Calculated properties

According to transition-state theory on r2SCAN+rVV10, the reaction O-H* + Ru(acac)2(CO)2 → O-Ru(acac)(CO)2* + Hacac (Ru(acac)2(CO)2 = bis(acetylacetonato)dicarbonylruthenium) at a full inhibitor layer of bis(dimethylamino)dimethylsilane (bound by SiMe2(NMe2)2 + H* → SiC4H12N* + C2H7N; 2.1 per nm²) on amorphous SiO2 with 4.1×10¹⁴ OH/cm² (1.45 nm² cell, gas at 10 Pa) (remark: not checked against measurements; a structure isn't fully relaxed; from a constrained structure, not a true saddle; one patch of a glass that a learned potential made; the slab has a lower form; the top may be a constrained point on the way into the layer; with estimated vibrations) has a log10 of the prefactor of the reaction from the adsorbed state in s⁻¹ at 250 °C of 11.0 and a log10 of the first-order rate constant for reaction of the adsorbed species, in s⁻¹, at 250 °C of -11.8.
According to transition-state theory on r2SCAN+rVV10, the reaction [C5H4N]* + Hf(NMe2)4 → NMe2* + [C5H4N]Hf(NMe2)3* (Hf(NMe2)4 = tetrakis(dimethylamido)hafnium) at a full inhibitor layer of pyridine (bound by pyridine → C5H4N* + ½ H2; 4.5 per nm²), less one molecule per cell, on clean TiN(100) (1.78 nm² cell, gas at 10 Pa) (remark: not checked against measurements; from a constrained structure, not a true saddle; its electronic state is in doubt; with estimated vibrations) has a log10 of the prefactor of the reaction from the adsorbed state in s⁻¹ at 250 °C of 7.8 and a log10 of the first-order rate constant for reaction of the adsorbed species, in s⁻¹, at 250 °C of -22.2.
At the transition-state theory on r2SCAN+rVV10 level, the reaction N-H* + Ru(tmm)(CO)3 → N-Ru(CO)3(tmm·H)* (Ru(tmm)(CO)3 = tricarbonyl(trimethylenemethane)ruthenium) at a full inhibitor layer of benzotriazole (bound by benzotriazole + NH2* → C6H4N3* + NH3; 3.4 per nm²), less one molecule per cell, on a-Si3N4 with 4.3 NH2/nm² and 4.3 NH/nm² (1.16 nm² cell, gas at 10 Pa) (remark: not checked against measurements; from a constrained structure, not a true saddle; its edge-sharing tetrahedra may be unusually reactive; one patch of a glass that a learned potential made; the slab has a lower form; the true top may be higher; with estimated vibrations) shows a log10 of the prefactor of the reaction from the adsorbed state in s⁻¹ at 250 °C of 13.2 and a log10 of the first-order rate constant for reaction of the adsorbed species, in s⁻¹, at 250 °C of -0.3.
At the transition-state theory on r2SCAN+rVV10 level, the reaction HfCp(NMe2)3 → Hf(C5H5)(NMe2)2* + NMe2* (HfCp(NMe2)3 = (cyclopentadienyl)tris(dimethylamido)hafnium) at a full inhibitor layer of ethanethiol (bound by EtSH → C2H5S* + ½ H2; 6.1 per nm²) on bare W(110) (1.48 nm² cell, gas at 10 Pa) (remark: not checked against measurements; from a constrained structure, not a true saddle; with estimated vibrations) shows a log10 of the prefactor of the reaction from the adsorbed state in s⁻¹ at 250 °C of 8.2 and a log10 of the first-order rate constant for reaction of the adsorbed species, in s⁻¹, at 250 °C of -43.6.
At the transition-state theory on r2SCAN+rVV10 level, the reaction [C2H3O2]* + Ru(tmm)(CO)3 → [C2H3O2]Ru(tmm)(CO)2* + CO (Ru(tmm)(CO)3 = tricarbonyl(trimethylenemethane)ruthenium) at a full inhibitor layer of acetic acid (bound by AcOH + OH* → C2H3O2* + H2O; 4.1 per nm²), less one molecule per cell, on OH-terminated a-MoO3 (4.1 OH/nm²) as a model for molybdenum native oxide (1.46 nm² cell, gas at 10 Pa) (remark: not checked against measurements; a structure isn't fully relaxed; an unconfirmed saddle; one patch of a glass that a learned potential made; the reference layer relaxed to a lower form; with estimated vibrations) shows a log10 of the prefactor of the reaction from the adsorbed state in s⁻¹ at 250 °C of 13.2 and a log10 of the first-order rate constant for reaction of the adsorbed species, in s⁻¹, at 250 °C of -3.9.
At the transition-state theory on r2SCAN+rVV10 level, the reaction [C6H13S]* + Ru(tmm)(CO)3 → [C6H13S]Ru(tmm)(CO)2* + CO (Ru(tmm)(CO)3 = tricarbonyl(trimethylenemethane)ruthenium) at a full inhibitor layer of hexanethiol (bound by HexSH → C6H13S* + ½ H2; 6.1 per nm²) on bare Cu(111) (1.48 nm² cell, gas at 10 Pa) (remark: not checked against measurements; a structure isn't fully relaxed; from a constrained structure, not a true saddle; its electronic state is in doubt; with estimated vibrations) shows a log10 of the prefactor of the reaction from the adsorbed state in s⁻¹ at 250 °C of 13.0 and a log10 of the first-order rate constant for reaction of the adsorbed species, in s⁻¹, at 250 °C of -76.0.
At the transition-state theory on r2SCAN+rVV10 level, the reaction MoCl5 → MoCl4* + Cl* at a full inhibitor layer of butylphosphonic acid (bound by BuPO3H2 → PC4H10O3* + ½ H2; 5.7 per nm²), less one molecule per cell, on bare Ru(0001) (1.57 nm² cell, gas at 10 Pa) (remark: not checked against measurements; each molecule is taken to wait as the bound ion; from a constrained structure, not a true saddle; includes a rearrangement of the surface; other bonds change too; the adsorbed precursor is ionized, so this holds only at about one per cell; the inhibitors move aside, over an unknown barrier; the reference layer relaxed to a lower form; the top may be a constrained point on the way into the layer; with estimated vibrations) shows a log10 of the prefactor of the reaction from the adsorbed state in s⁻¹ at 400 °C of 12.4 and a log10 of the first-order rate constant for reaction of the adsorbed species, in s⁻¹, at 400 °C of -2.0.
At the transition-state theory on r2SCAN+rVV10 level, the reaction MoCl5 → MoCl4* + Cl* at a full inhibitor layer of (dimethylamino)trimethylsilane (bound by SiMe3(NMe2) + H* → SiC3H9* + C2H7N; 3.9 per nm²) on amorphous Ta2O5 with 4.7×10¹⁴ OH/cm² (1.27 nm² cell, gas at 10 Pa) (remark: not checked against measurements; from a constrained structure, not a true saddle; includes a rearrangement of the surface; one patch of a glass that a learned potential made; the slab has a lower form; with estimated vibrations) shows a log10 of the prefactor of the reaction from the adsorbed state in s⁻¹ at 400 °C of 12.8 and a log10 of the first-order rate constant for reaction of the adsorbed species, in s⁻¹, at 400 °C of -11.5.
According to transition-state theory on r2SCAN+rVV10, the reaction MoO2Cl2 → MoO2Cl* + Cl* at a full inhibitor layer of hexafluoroacetylacetone (enol) (bound by Hhfac → C5HO2F6* + ½ H2; 2.6 per nm²) on bare Mo(110) slab (1.54 nm² cell, gas at 10 Pa) (remark: not checked against measurements; from a constrained structure, not a true saddle; the top may be a constrained point on the way into the layer; with estimated vibrations) has a log10 of the prefactor of the reaction from the adsorbed state in s⁻¹ at 400 °C of 11.8 and a log10 of the first-order rate constant for reaction of the adsorbed species, in s⁻¹, at 400 °C of -1.3.
At the transition-state theory on r2SCAN+rVV10 level, the reaction NH2* + BuPO3H2 → O2P(OH)Bu* + NH3 (BuPO3H2 = butylphosphonic acid) on AlN(0001) surface terminated by NH2 on three quarters of the top Al and by NH3 on the remaining quarter (1.00 nm² cell, gas at 10 Pa) (remark: this method missed its lab check on sticking probabilities; a higher saddle may lie on the way; the polar slab has an unscreened field; with estimated vibrations) shows a log10 of the prefactor of the reaction from the adsorbed state in s⁻¹ at 250 °C of 13.3 and a log10 of the first-order rate constant for reaction of the adsorbed species, in s⁻¹, at 250 °C of -15.6.
According to transition-state theory on r2SCAN+rVV10, the reaction O-[C4H12NSi]* + MoO2Cl2 → O-MoOCl2(O[C4H12NSi])* at a full inhibitor layer of bis(dimethylamino)dimethylsilane (bound by SiMe2(NMe2)2 + H* → SiC4H12N* + C2H7N; 2.0 per nm²) on amorphous TiO2 with 4.1×10¹⁴ OH/cm² (1.46 nm² cell, gas at 10 Pa) (remark: not checked against measurements; one patch of a glass that a learned potential made; with estimated vibrations) has a log10 of the prefactor of the reaction from the adsorbed state in s⁻¹ at 400 °C of 12.2 and a log10 of the first-order rate constant for reaction of the adsorbed species, in s⁻¹, at 400 °C of 3.7.
According to transition-state theory on r2SCAN+rVV10, the reaction Mo(cht)(CO)3 → Mo(cht)(CO)2* + CO (Mo(cht)(CO)3 = tricarbonyl(cycloheptatriene)molybdenum) at a full inhibitor layer of ethanol (bound by EtOH + OH* → C2H5O* + H2O; 5.4 per nm²) on amorphous Al2O3 with 7.2×10¹⁴ OH/cm² (1.11 nm² cell, gas at 10 Pa) (remark: not checked against measurements; from a constrained structure, not a true saddle; one patch of a glass that a learned potential made; the slab has a lower form; with estimated vibrations) has a log10 of the prefactor of the reaction from the adsorbed state in s⁻¹ at 250 °C of 11.8 and a log10 of the first-order rate constant for reaction of the adsorbed species, in s⁻¹, at 250 °C of -38.7.
At the transition-state theory on r2SCAN+rVV10 level, the reaction O-[C3H9Si]* + MoCl5 → O-MoCl4* + [C3H9Si]Cl at a full inhibitor layer of (dimethylamino)trimethylsilane (bound by SiMe3(NMe2) + H* → SiC3H9* + C2H7N; 2.8 per nm²) on Cu2O(100) with 5.6×10¹⁴ cm⁻² bridging OH (copper native oxide model) (1.43 nm² cell, gas at 10 Pa) (remark: not checked against measurements; an unconfirmed saddle; its electronic state is in doubt; the adsorbed precursor is ionized, so this holds only at about one per cell; with estimated vibrations) shows a log10 of the prefactor of the reaction from the adsorbed state in s⁻¹ at 400 °C of 13.0 and a log10 of the first-order rate constant for reaction of the adsorbed species, in s⁻¹, at 400 °C of -3.7.
According to transition-state theory on r2SCAN+rVV10, the reaction O-H* + HfCp(NMe2)3 → O-Hf(C5H5)(NMe2)2* + HNMe2 (HfCp(NMe2)3 = (cyclopentadienyl)tris(dimethylamido)hafnium) at a full inhibitor layer of methanethiol (bound by MeSH + OH* → CH3S* + H2O; 3.3 per nm²) on amorphous HfO2 with 6.7×10¹⁴ OH/cm² (1.19 nm² cell, gas at 10 Pa) (remark: not checked against measurements; a spectator ligand has slipped on or left its metal; one patch of a glass that a learned potential made; the top may be a constrained point on the way into the layer; with estimated vibrations) has a log10 of the prefactor of the reaction from the adsorbed state in s⁻¹ at 250 °C of 8.1 and a log10 of the first-order rate constant for reaction of the adsorbed species, in s⁻¹, at 250 °C of -8.6.
According to transition-state theory on r2SCAN+rVV10, the reaction PCl3 → PCl2* + Cl* (opening one of the surface's Si-Si bonds) on H-terminated Si(110) (one H per top-layer Si atom) (1.25 nm² cell, gas at 10 Pa) (remark: this method missed its lab check on sticking probabilities; with estimated vibrations) has a log10 of the prefactor of the reaction from the adsorbed state in s⁻¹ at 250 °C of 12.1 and a log10 of the first-order rate constant for reaction of the adsorbed species, in s⁻¹, at 250 °C of -10.0.